We ran r2SCAN on C at the Mo(110)/Ti(0001) coincidence interface (one impurity atom per 1.05 nm², near-coincidence match of 15:14 surface cells, in-plane rotation 0.4°, misfit accommodated by straining the titanium 1.4% and -0.6%) (remark: not checked against measurements; an idealized interface, with no sites tried inside the Ti; the partner has distorted; the host has moments that may be an artifact) and found that its E_seg^FS, interstitial solute from bulk Mo to the Mo fracture surface (negative = bound) is -1.57 eV. When C at the Σ19 (116)[1-10] symmetric tilt grain boundary in bcc Mo (one impurity atom per 0.61 nm²) is calculated with r2SCAN (remark: not checked against measurements), the surface binding energy of the solute relative to an interstitial site in bulk Mo, negative for binding, at the most stable site on either fracture surface is -2.70 eV. When B at the Mo/TiN coincidence phase boundary, (110) plane of Mo against the N-terminated (111) plane of TiN (1 solute per 0.98 nm², 14:13 surface unit cell match, twist angle 0.8°, TiN strain 0.2% and -2.7%) is calculated with r2SCAN (remark: not checked against measurements; an idealized interface, with no sites tried inside the TiN; the fracture surfaces are metastable), the E_seg^FS, interstitial solute from bulk Mo to the Mo fracture surface (negative = bound) is -2.79 eV.